When P solute at the Σ5(310)[001] STGB in bcc Mo (one solute per 0.78 nm² of GB, occupying the Mo site that is most compressed) is calculated with r2SCAN (remark: this method missed its lab check), the energy of the segregated solute minus that of the solute on a substitutional site in bulk Mo is -0.15 eV.